{"compound": "alpha-quartz SiO2", "space_group": "P3221", "system": "Ge on Si's site next to S on O's site, charge 0, atom: O with 1 Si at 1.62 Å and 1 Ge at 1.74 Å, 1.7 Å from the defect", "method": "r2SCAN ΔSCF", "remark": "such values missed their lab check", "E_B(O 1s) − E_B(O 1s, perfect crystal) [eV]": -0.29, "O 1s initial-state CLS vs. defect-free bulk [eV]": 0.23, "final-state contribution to the O 1s core-level shift relative to the perfect crystal [eV]": -0.52}
{"compound": "clean Si(100)-p(2×2) surface with asymmetric dimers", "system": "O atom (in C2F3O2; bonded to C, and to Si of the surface; one of 2 alike) of reacted CF3COOH (split into C2F3O2 (on Si) and H (on Si)), areal coverage of 0.85 per square nanometer", "method": "r2SCAN ΔSCF on r2SCAN+rVV10 geometries", "remark": "not checked against measurements; other products may be lower", "ΔE_B(O 1s) relative to C-bonded O in CF3COOH gas [eV]": -3.17, "initial-state O 1s chemical shift referenced to C-bonded O in the free CF3COOH molecule [eV]": -0.04, "final-state component ΔE_final of the O 1s shift from O bonded to C in CF3COOH gas [eV]": -3.13}
{"compound": "α-aluminium oxide", "space_group": "R-3c", "system": "vacancy–magnesium defect pair (V_O–Mg_Al), charge -1, atom: O with 3 Al at 1.81 to 1.92 Å and 1 Mg at 1.96 Å, 2.0 Å from the defect", "method": "PBEsol ΔSCF on r2SCAN geometries", "remark": "such values missed their lab check", "E_B(O 1s) − E_B(O 1s, perfect crystal) [eV]": -0.91}
{"compound": "amorphous InGaZnO4 (cooled at 3 K/ps)", "system": "O atom (neighbours Ga at 1.81 Å (which has 4 O), In at 2.05 Å (5 O), In at 2.13 Å (6 O)), defect-free, quenched sample 7", "method": "LAK ΔSCF on r2SCAN geometries", "remark": "not checked against measurements; a learned potential made the glass", "O 1s chemical shift in binding energy, referenced to the average of all O sites in the defect-free film [eV]": 0.02}
{"compound": "indium zinc oxide (amorphous, 1 In per 2 Zn)", "system": "O atom (of a hydroxyl; neighbours Zn at 2.04 Å (which has 4 O), In at 2.17 Å (4 O), In at 2.35 Å (6 O); H at 1.004 Å; 1.0 Å from the defect) at an O vacancy holding two H (charge +2; as one H on metal and a hydroxyl; the missing O was bonded to 2 In and 2 Zn; nearest metals Zn at 2.0 Å, In at 2.1 Å, In at 2.6 Å, Zn at 3.0 Å and Zn at 3.0 Å)", "method": "r2SCAN ΔSCF", "remark": "a learned potential made the glass; without the cell's charged background, about 0.2 eV higher per unit of positive charge", "O 1s chemical shift in binding energy, referenced to the average of all O sites in the defect-free film [eV]": 1.61}
{"compound": "clean (110) surface of NiAl", "system": "O atom (bonded to C, and to Al of the surface) of intact adsorbed EtCOOH, areal coverage of 1.08 per square nanometer", "method": "r2SCAN ΔSCF on r2SCAN+rVV10 geometries", "remark": "not checked against measurements", "core-level O 1s binding-energy shift (relative to O bonded to C in gaseous EtCOOH, after adding the adsorbate-free surface's work function) [eV]": -0.45, "initial-state part of the O 1s shift (relative to O bonded to C in gaseous EtCOOH, after adding the adsorbate-free surface's work function) [eV]": 2.42, "final-state (screening) part of the O 1s shift (relative to O bonded to C in gaseous EtCOOH, after adding the adsorbate-free surface's work function) [eV]": -2.87}
{"compound": "indium gallium oxide (amorphous, 2 In per 1 Ga)", "system": "O atom (of those within 4 Å) whose 1s level changes most at an O vacancy (charge 0)", "method": "LAK ΔSCF on r2SCAN geometries", "remark": "not checked against measurements; a learned potential made the glass; some sites may ionize in a larger cell; some sites include a lasting rearrangement of the glass", "mean O 1s core-level binding-energy shift over 6 sites (relative to the O mean in the defect-free film) [eV]": 0.06, "minimum ΔE_B(O 1s) over 6 sites, referenced to the mean for O in the defect-free film [eV]": -0.66, "E_b(O 1s, highest of 6 sites) − E_b(O 1s, defect-free film mean) [eV]": 0.87, "1σ of the O 1s CLS (N = 6 sites) [eV]": 0.58}
{"compound": "amorphous InGaZnO_x (In/Ga/Zn molar ratio 5/1/3)", "system": "O atom (of a hydroxyl; neighbours In at 2.17 Å (which has 6 O), In at 2.24 Å (6 O), In at 2.34 Å (6 O); H at 0.973 Å; 0.97 Å from the defect) at an O vacancy holding two H (charge +2; as one H on metal and a hydroxyl; the missing O was bonded to 3 In and 1 Zn; nearest metals In at 2.0 Å, In at 2.5 Å, In at 2.6 Å, Zn at 2.6 Å and In at 3.6 Å)", "method": "r2SCAN ΔSCF", "remark": "a learned potential made the glass; without the cell's charged background, about 0.2 eV higher per unit of positive charge", "O 1s chemical shift in binding energy, referenced to the average of all O sites in the defect-free film [eV]": 1.66}
{"compound": "amorphous InGaZnO_x (In/Ga/Zn molar ratio 1/4/1)", "system": "O atom (neighbours Ga at 1.86 Å (which has 4 O), Ga at 1.88 Å (4 O), Ga at 1.92 Å (4 O)), pristine, quenched model 2", "method": "HSE06 ΔSCF on r2SCAN geometries", "remark": "not checked against measurements; a learned potential made the glass", "O 1s chemical shift in binding energy, referenced to the average of all O sites in the defect-free film [eV]": 0.47}
{"compound": "amorphous InGaZn4O7 capped with amorphous Al2O3", "system": "O atom (bonded to 3 Al at 1.73 to 1.96 Å; 5.4 Å into the amorphous Al2O3 from the interface) in a stack", "method": "PBEsol ΔSCF on HSE06 geometries", "remark": "atoms' shifts narrowly missed their lab check; one small model of the interface; includes this model's interface dipole", "O 1s chemical shift from the average binding energy in the bulk-like region of the amorphous InGaZn4O7 [eV]": 0.59, "O 1s BE shift due to initial-state effects, relative to the average BE inside the a-InGaZn4O7 layer [eV]": -0.86, "final-state term of ΔE_B(O 1s) relative to the mean line inside the a-InGaZn4O7 [eV]": 1.45}
{"compound": "B4 zinc(II) oxide", "system": "tin–lithium defect pair (Sn_Zn–Li_Zn), charge +1, atom: O with 1 Sn at 1.97 Å, 2 Zn at 1.98 Å and 1 Li at 2.07 Å, 2.0 Å from the defect", "method": "HSE06 ΔSCF on r2SCAN geometries", "remark": "such values missed their lab check", "E_B(O 1s) − E_B(O 1s, perfect crystal) [eV]": 0.70}
{"compound": "amorphous In-Ga-Zn oxide (In:Ga:Zn = 3:1:2)", "system": "O atom (neighbours In at 2.16 Å (which has 5 O), In at 2.16 Å (5 O), Ga at 2.17 Å (5 O), In at 2.24 Å (6 O)), defect-free, quenched sample 4", "method": "LAK ΔSCF on r2SCAN geometries", "remark": "not checked against measurements; a learned potential made the glass", "O 1s chemical shift in binding energy, referenced to the average of all O sites in the defect-free film [eV]": -0.53}